amorphous HfO₂ with 6.7×10¹⁴ OH/cm², reaction [C6H4N3]* + Hf(NMe2)4 → NMe2* + [C6H4N3]Hf(NMe2)3* (Hf(NMe2)4 = tetrakis(dimethylamido)hafnium) at a full inhibitor layer of benzotriazole (bound by benzotriazole + OH* → C6H4N3* + H2O; 4.2 per nm²), 1.19 nm² periodic slab model / r²SCAN+rVV10 (remark: not checked against measurements; from a constrained structure, not a true saddle; one patch of a glass that a learned potential made) / transition-state energy (relative to the separated reactants) 1.51 eV / activation barrier (from the adsorbed state) 2.37 eV
W(110) (clean surface), reaction C6H5* + H2 → C6H6 + H* at a full inhibitor layer of C6H6 (bound by C6H6 → C6H5* + ½ H2; 2.7 per nm²), surface cell area 1.48 nm², p = 10 Pa / transition-state theory on optB88-vdW//r²SCAN+rVV10 (remark: r2SCAN+rVV10 missed its lab check on layers' densities and losses; a lower path may exist; the loss may only thin the layer; the saddle may be that of another motion) / log10 of the net rate per site in s⁻¹, ignoring competing reactions (150 °C) -7.4 / log10 of the net rate per site in s⁻¹, ignoring competing reactions (250 °C) -4.6 / log10 of the net rate per site in s⁻¹, ignoring competing reactions (350 °C) -2.8 / log10 of the net rate per site in s⁻¹, ignoring competing reactions (450 °C) -1.6
clean TiN (100) facet, reaction [C2H5S]* + Ru(EtCp)2 → EtCp* + [C2H5S]Ru(EtCp) (Ru(EtCp)2 = bis(ethylcyclopentadienyl)ruthenium) at a full inhibitor layer of ethanethiol (bound by EtSH → C2H5S* + ½ H2; 5.0 per nm²), less one molecule per cell,, surface cell area 1.78 nm², p = 10 Pa / transition-state theory on rev-vdW-DF2//r²SCAN+rVV10 (remark: not checked against measurements; from a constrained structure, not a true saddle; with estimated vibrations) / log10 of the net rate per site in s⁻¹, ignoring competing reactions (150 °C) -27.5 / log10 of the net rate per site in s⁻¹, ignoring competing reactions (250 °C) -21.6 / log10 of the net rate per site in s⁻¹, ignoring competing reactions (350 °C) -17.6
amorphous MoO3 with 4.1 OH per nm² (a model of molybdenum's native oxide), carrying the product of Mo(cht)(CO)3 → Mo(cht)(CO)2* + CO, H2 adsorbed, 1.46 nm² periodic slab model / rev-vdW-DF2//r²SCAN+rVV10 (remark: not checked against measurements; one patch of a glass that a learned potential made; the precursor's own reaction is doubtful; the reference surface relaxed to a lower form) / molecular adsorption energy (negative if bound) -0.28 eV
hydroxylated monoclinic ZrO₂ (-111) surface with a bridging OH density of 4.5 nm⁻², reaction Zr(NMe2)4 → Zr(NMe2)3* + NMe2* (Zr(NMe2)4 = tetrakis(dimethylamido)zirconium) at a full inhibitor layer of butanethiol (bound by BuSH + OH* → C4H9S* + H2O; 3.0 per nm²), less one molecule per cell,, surface cell area 1.33 nm², p = 10 Pa / transition-state theory on HSE06-D3(BJ)//r²SCAN+rVV10 (remark: not checked against measurements; a lower path may exist; from a constrained structure, not a true saddle; the rate leaves out the wait in a deeper state, so may be far too fast; the top may be a constrained point on the way into the layer; the top of the way in, as none of the reaction's own was located; with estimated vibrations) / log10 of the rate constant of the reaction from the adsorbed state in s⁻¹ (250 °C) 7.4
distorted bare cubic TaN(100) surface, reaction [C5H4N]* + MoCl5 → Cl* + [C5H4N]MoCl4* at a full inhibitor layer of pyridine (bound by pyridine → C5H4N* + ½ H2; 5.2 per nm²), 1.54 nm² periodic slab model / rev-vdW-DF2//r²SCAN+rVV10 (remark: not checked against measurements; a structure isn't fully relaxed; from a constrained structure, not a true saddle; the ideal slab's distortion is peculiar to this cell; the reference layer relaxed to a lower form) / transition-state energy (relative to the separated reactants) 3.26 eV
bare C54-TiSi2(001), reaction MoCl5 → MoCl4* + Cl* at a full inhibitor layer of bis(dimethylamino)dimethylsilane (bound by SiMe2(NMe2)2 → SiC4H12N* + C2H6N*; 1.3 per nm²), 1.57 nm² cell, gas at 10 Pa / transition-state theory on r²SCAN+rVV10 (remark: not checked against measurements; from a constrained structure, not a true saddle; other bonds change too; the inhibitors move aside, over an unknown barrier; the product can fall back, so it assumes a further step that takes 1 s; the slab has a lower form; with estimated vibrations) / log10 of the net rate per site in s⁻¹, ignoring competing reactions (250 °C) -0.4 / log10 of the net rate per site in s⁻¹, ignoring competing reactions (400 °C) 0.1 / log10 of the net rate per site in s⁻¹, ignoring competing reactions (550 °C) 0.5
Ru(0001) (clean surface), TiBr4 adsorbed on a full inhibitor layer of butanethiol (bound by BuSH → C4H9S* + ½ H2; 5.7 per nm²), 1.57 nm² periodic slab model / transition-state theory on r²SCAN+rVV10 (remark: not checked against measurements; with estimated vibrations) / Arrhenius activation energy of molecular desorption (400 °C) 0.63 eV / log10 of the prefactor of molecular desorption in s⁻¹ (400 °C) 16.8 / log10 of the rate constant of molecular desorption in s⁻¹ (250 °C) 10.7 / log10 of the rate constant of molecular desorption in s⁻¹ (400 °C) 12.1 / log10 of the rate constant of molecular desorption in s⁻¹ (550 °C) 12.9
amorphous SiO2 with 4.1 OH per nm², reaction O-H* + Ru(EtCp)(NC4H4) → O-Ru(NC4H4)* + EtCpH (Ru(EtCp)(NC4H4) = (ethylcyclopentadienyl)(pyrrolyl)ruthenium), 1.45 nm² cell, gas at 10 Pa / transition-state theory on optB88-vdW//r²SCAN+rVV10 (remark: r2SCAN+rVV10 missed its lab check on sticking probabilities; a lower path may exist; an upper limit; one patch of a glass that a learned potential made; the adsorbed and transition states count from slightly different forms of the surface; the reference surface relaxed to a lower form; the slab has a lower form) / log10 of the net rate per site in s⁻¹, ignoring competing reactions (150 °C) -17.7 / log10 of the net rate per site in s⁻¹, ignoring competing reactions (250 °C) -10.9 / log10 of the net rate per site in s⁻¹, ignoring competing reactions (350 °C) -7.2 / log10 of the net rate per site in s⁻¹, ignoring competing reactions (450 °C) -5.6
(0001)-oriented AlN (uppermost Al sites ¾ NH₂, ¼ NH₃) with N-bound MoOF₃ left by HF elimination between MoOF₄ and a surface N-H group, reaction MoOF3* + H2 → MoHOF2* + HF, 1.00 nm² periodic slab model / ωB97M-V//r²SCAN+rVV10 (remark: not checked against measurements; the polar slab has an unscreened field; the precursor's own reaction is doubtful; the reference surface relaxed to a lower form) / activation barrier (from the adsorbed state) 1.48 eV / transition-state energy (relative to the separated reactants) 1.39 eV / reaction energy (from the separated reactants to the adsorbed products) 0.98 eV / reaction energy (from the separated reactants to the separated products) 1.40 eV / desorption energy of the gaseous product 0.41 eV
amorphous Ta₂O₅ at an OH density of 4.7 per nm² on which Mo(C₆H₆)₂ has bound as O-Mo(C₆H₆)(C₆H₆·H)* by taking H from a surface O-H*, reaction Mo(C6H6)(C6H6·H)* + H2 → MoH(C6H6)* + C6H6·H2, 1.27 nm² periodic slab model / r²SCAN+rVV10 (remark: an unconfirmed saddle; one patch of a glass that a learned potential made; the slab has a lower form) / Bader charge of the reacting Mo atom at the transition state 1.42 e / Bader charge of the reacting C atom at the transition state -0.05 e
H/Si(110) (1 H on each first-layer Si), bis(cyclopentadienyl)ruthenium adsorbed, 1.25 nm² periodic slab model / r²SCAN+rVV10 / shortest distance from the molecule's H to the surface's Si 3.20 Å
Cu(111) (clean surface), reaction HfCl4 → HfCl3* + Cl* at a full inhibitor layer of phenylphosphonic acid (bound by PhPO3H2 → PC6H6O3* + ½ H2; 4.7 per nm²), less one molecule per cell,, surface cell area 1.48 nm², p = 10 Pa / transition-state theory on rev-vdW-DF2//r²SCAN+rVV10 (remark: not checked against measurements; from a constrained structure, not a true saddle; the inhibitors move aside, over an unknown barrier; the rate leaves out the wait in a deeper state, so may be far too fast; the top may be a constrained point on the way into the layer; with estimated vibrations) / log10 of the rate constant of the reaction from the adsorbed state in s⁻¹ (250 °C) 7.5
model ruthenium native oxide, disordered RuO₂ on Ru(0001), OH density 3.8 per nm², reaction O-H* + Ru(EtCp)2 → O-Ru(EtCp)* + EtCpH (Ru(EtCp)2 = bis(ethylcyclopentadienyl)ruthenium) at a full inhibitor layer of butanethiol (bound by BuSH + OH* → C4H9S* + H2O; 3.8 per nm²), less one molecule per cell,, 1.57 nm² periodic slab model / optB88-vdW//r²SCAN+rVV10 (remark: not checked against measurements; a spectator ligand has slipped on or left its metal; an unconfirmed saddle; its electronic state is in doubt; one patch of a glass that a learned potential made; the reference layer relaxed to a lower form) / transition-state energy (relative to the separated reactants) 2.42 eV / activation barrier (from the adsorbed state) 3.57 eV / shift of the transition-state energy by the inhibitor (inhibited less uninhibited surface, each at its best site) 2.32 eV
Ir(111) (clean surface), reaction [C5H14NSi]* + MoO2Cl2 → Cl* + [C5H14NSi]MoO2Cl* at a full inhibitor layer of (dimethylamino)trimethylsilane (bound by SiMe3(NMe2) → SiC5H14N* + ½ H2; 1.9 per nm²), 1.59 nm² periodic slab model / r²SCAN+rVV10 (remark: not checked against measurements) / reaction energy (from the separated reactants to the adsorbed products) -0.18 eV
Mo(110) (clean surface), MoF6 adsorbed on a full inhibitor layer of 3-hexyne (bound by hexyne → C6H9* + ½ H2; 3.3 per nm²), 1.54 nm² periodic slab model / r²SCAN+rVV10 (remark: it binds more strongly between the inhibitors; the adsorbed precursor is ionized, so this holds only at about one per cell) / shortest distance from the molecule's F to an inhibitor's H 2.32 Å / height of the precursor's Mo above the undisturbed layer's top heavy atom 2.1 Å / net Bader charge of the adsorbed molecule -0.78 e
bare Co(0001), reaction C4H10O3P* → C4H10O2P* + O* at a full inhibitor layer of butylphosphonic acid (bound by BuPO3H2 → PC4H10O3* + ½ H2; 5.4 per nm²), 1.47 nm² cell / transition-state theory on r²SCAN+rVV10 (remark: this method missed its lab check on layers' densities and losses; faster ways of decomposing weren't searched; the product can fall back, so it assumes a further step that takes 1 s; the products may lie far above their lowest places; with estimated vibrations) / log10 of the net rate per site in s⁻¹, ignoring competing reactions (150 °C) -15.2 / log10 of the net rate per site in s⁻¹, ignoring competing reactions (250 °C) -12.3 / log10 of the net rate per site in s⁻¹, ignoring competing reactions (350 °C) -10.4 / log10 of the net rate per site in s⁻¹, ignoring competing reactions (450 °C) -9.0
amorphous Al₂O₃ with 7.2×10¹⁴ OH/cm², H2O adsorbed on a full inhibitor layer of butylphosphonic acid (bound by BuPO3H2 + OH* → PC4H10O3* + H2O; 5.4 per nm²), 1.11 nm² periodic slab model / r²SCAN+rVV10 (remark: this method missed its lab check on layers' densities and losses; one patch of a glass that a learned potential made; the reference surface relaxed to a lower form; the slab has a lower form) / molecular adsorption energy (negative if bound) -0.44 eV
clean NiSi(010) (Pnma setting, b the shortest axis), reaction [C6H5N]H* + Hf(NMe2)4 → [C6H5N]Hf(NMe2)3* + HNMe2 (Hf(NMe2)4 = tetrakis(dimethylamido)hafnium) at a full inhibitor layer of aniline (bound by aniline → C6H6N* + H*; 2.7 per nm²), less one molecule per cell,, 1.13 nm² periodic slab model / r²SCAN+rVV10 (remark: not checked against measurements; the slab has a lower form) / transition-state energy (relative to the separated reactants) -0.60 eV / activation barrier (from the adsorbed state) 0.56 eV / reaction energy (from the separated reactants to the adsorbed products) -1.53 eV / reaction energy (from the separated reactants to the separated products) -1.77 eV
bare NiAl(110) versus methylated amorphous SiO2 (a model of SiOCH), with 2.8 Si-CH3 and 1.4 OH per nm², initial uptake of tricarbonyl(2,3-dimethylbutadiene)ruthenium with no inhibitor, precursor at 10 Pa / transition-state theory on r²SCAN+rVV10 (no better than guessing on published processes) (remark: this method missed its lab check on sticking probabilities; first steps on ideal surfaces, not a film's selectivity; one patch of a glass that a learned potential made; the limits are for a further step that takes 1 s or no time; the slab may have a lower form; this approach missed its lab check on selectivity; uptake on NiAl(110) may be too high; uptake on SiOCH may be too low) / lower limit of log10 of the uptake rate on NiAl(110) over that on SiOCH (250 °C) 12.0 / lower limit of log10 of the uptake rate on NiAl(110) over that on SiOCH (350 °C) 10.9 / upper limit of log10 of the uptake rate on NiAl(110) over that on SiOCH (250 °C) 13.6 / upper limit of log10 of the uptake rate on NiAl(110) over that on SiOCH (350 °C) 13.5
ZnO(0001) (wurtzite, hydroxylated, bridging OH 5.6/nm²), HfCl4 adsorbed on a full inhibitor layer of butanethiol (bound by BuSH + OH* → C4H9S* + H2O; 5.5 per nm²), less one molecule per cell,, 1.44 nm² periodic slab model / r²SCAN+rVV10 (remark: not checked against measurements; includes a rearrangement of the surface; the polar slab has an unscreened field) / molecular adsorption energy (negative if bound) -0.86 eV